First-principles data

PBEsol gives Ti3Ta2NbW3Al3 (Cmm2) a compression modulus of 174 GPa. LDA gives Zr2MoAu (Fm-3m) a compression modulus of 173 GPa. HISS gives Y4Sc2WO12 (P1) a compression modulus of 164 GPa. PET-OMat-S (machine-learned potential) gives LaAuS2 (Pnnm) a compression modulus of 47 GPa. PET-OMat-S (machine-learned potential) gives Lu2TiNbGe2 (P-4m2) a compression modulus of 95 GPa. PET-MAD-S 1.6 (machine-learned potential) gives ordered Hg0.6Zn0.4S (R3m) a compression modulus of 61 GPa. PET-MAD-S 1.6 (machine-learned potential) gives CaMg2PAs (P3m1) a compression modulus of 54 GPa. PET-MAD-S 1.6 (machine-learned potential) predicts that MgAg2GeSe4 (I-4) has a compression modulus of 47 GPa. PET-OMat-S (machine-learned potential) predicts that Cd6TeS5 (P1) has a compression modulus of 55 GPa. PET-OMAD-S (machine-learned potential) predicts that ScHf3Zr (Cm) has a compression modulus of 95 GPa. EAM (force field) predicts that MgAg2Al2 (C2/m) (remark: doubtful: it relaxed to a cell whose proportions differ from the given one's by over 8%) has a compression modulus of 82 GPa. PET-OMAD-S (machine-learned potential) predicts that Zr3NbN4 (Pm-3m) has a compression modulus of 255 GPa. PET-OMat-S (machine-learned potential) gives ordered AlAs0.4Sb0.6 (R3m) a compression modulus of 55 GPa. LDA predicts that CdSiF6 (Fm-3m) has a compression modulus of 95 GPa. r2SCAN gives cubic SrCl2 a compression modulus of 38 GPa. Experimentally, SrCl2 (Fm-3m) has a bulk modulus of 34.3 GPa. r2SCAN predicts that Cd7Sn3 (C2/m) has a compression modulus of 53 GPa.